Calculations on NiPtSi2 (Pmn21) with DFT-PBEsol yield a calculated band gap of 0.00 eV.
Calculations on hexagonal FeNbAs (P-62m, hexagonal) with DFT-HSE06 (remark: not the ground state) yield a calculated band gap of 0.00 eV.